Computed values

r2SCAN with spin–orbit coupling run on CuPt-ordered In0.5Ga0.5As, electrons (remark: The undoped crystal's own electrons and holes change the coefficient by 10 μV/K or more up to 10¹⁸ per cm³ at 600 K and up to 10¹⁹ at 900 K, and the second set's often at heavier doping and lower temperature too. Those values hang on the gap, and on giving electrons and holes the same relaxation time. r2SCAN usually makes a gap too narrow. HSE06 gives these bands a gap of 0.38 eV) finished: Seebeck coefficient at 600 K (doping 1e+18 per cm³) = -116 μV/K, Seebeck coefficient at 600 K (doping 1e+19 per cm³) = -82 μV/K
r2SCAN run on Sr2ZnGe2OS6 (P-421m) finished: strongest Raman line = 391 cm-1, strongest Raman line percent of area = 43, strongest Raman line efficiency = 740 ×10⁻⁹ per cm per sr, total Raman efficiency = 1700 ×10⁻⁹ per cm per sr, mean electronic permittivity = 4.49
r2SCAN run on IrMgBa3O6 (R-3c) finished: net moment = 0.09 μB per atom
r2SCAN with spin–orbit coupling run on LaSc(BO3)2 (R-3), holes finished: highest power factor over relaxation time (300 K) = 21 ×10¹⁰ W/(m K² s), highest power factor over relaxation time (600 K) = 26 ×10¹⁰ W/(m K² s), highest power factor over relaxation time (900 K) = 26 ×10¹⁰ W/(m K² s)